Simulation summary

formula  case  theory  remark  result
acetone adsorbed on bare NiAl(110)  coverage 1.08 per nm², intact  r²SCAN+rVV10  this method missed its lab check  adsorption energy, negative when adsorption is favourable -0.91 eV
NH3 on AlN(10-10) with full NH2 coverage of the top Al atoms and full H coverage of the top N atoms (one per atom)  coverage 1.08 per nm², intact  HSE06-D3//r²SCAN+rVV10  not checked against measurements  adsorption energy, negative when adsorption is favourable -0.36 eV
OH adsorbed on an α-cristobalite SiO2(101) slab carrying 4.9 F per nm²  coverage 0.61 per nm², intact  HSE06-D3//r²SCAN+rVV10  not checked against measurements  adsorption energy, negative when adsorption is favourable -0.17 eV
NEt3 adsorbed on Si(100)-(2×1), with one H on each dimer atom  coverage 0.85 per nm², intact  HSE06-D3//r²SCAN+rVV10  not checked against measurements  adsorption energy, negative when adsorption is favourable -0.48 eV
HfI4/fluorinated α-Al2O3(0001) (15.3 bridging F nm⁻²)  coverage 0.73 per nm², intact  r²SCAN+rVV10  not checked against measurements  adsorption energy, negative when adsorption is favourable -0.46 eV
acetone adsorbed on amorphous HfO2 with 6.7 OH per nm²  coverage 0.84 per nm², intact  HSE06-D3//r²SCAN+rVV10  not checked against measurements; one small patch, and a learned potential made the glass; a bond of the surface opens  adsorption energy, negative when adsorption is favourable -1.11 eV
AlH(CH3)2 adsorbed on Al-terminated θ-CuAl2(001) precovered with 21.9 Cu per nm²  1.46 nm² cell  RPBE//rev-vdW-DF2  the same calculation in rev-vdW-DF2 missed its lab check on clean surfaces; the surface itself rearranges; the layer rearranges into a lower form than its reference; it may split as it lands; the layer has a lower arrangement that the search missed; the layer is metastable  surface binding energy of the adsorbate, Eb (negative if bound) -1.49 eV; change in E_ads with respect to the pristine surface (positive = less strongly bound) -0.52 eV
HCl on hydroxylated bixbyite Y2O3(111) with 3.1 bridging OH per nm²  coverage 0.52 per nm², intact  ωB97M-V//r²SCAN+rVV10  not checked against measurements; at best metastable, as a reacted form is lower in r2SCAN+rVV10  adsorption energy, negative when adsorption is favourable -0.36 eV
RuF4 on Al-precovered (9.3 nm⁻²), Al-terminated RuAl(100)  1.07 nm² cell  RPBE//rev-vdW-DF2  the same calculation in rev-vdW-DF2 missed its lab check on clean surfaces; an adsorbed state may be short-lived  surface binding energy of the adsorbate, Eb (negative if bound) -5.34 eV; change in E_ads with respect to the pristine surface (positive = less strongly bound) 1.80 eV
CH4 adsorbate on a bare β-Mo2N(001) slab  coverage 0.69 per nm², intact  r²SCAN+rVV10  this method missed its lab check; the surface is metastable, as it has a lower form  adsorption energy, negative when adsorption is favourable -0.26 eV
CH4 adsorbed on NiSi(111) exposing both Ni and Si atoms  -  RPBE//rev-vdW-DF2  the same calculation in rev-vdW-DF2 missed its lab check  surface binding energy of the adsorbate, Eb (negative if bound) 0.07 eV
CoI2 adsorbed on Al/Co-terminated CoAl(110)  -  optB88-vdW//rev-vdW-DF2  the same calculation in rev-vdW-DF2 missed its lab check  surface binding energy of the adsorbate, Eb (negative if bound) -3.85 eV; E_form (ref. Co(s), HI(g), H2(g)) -2.98 eV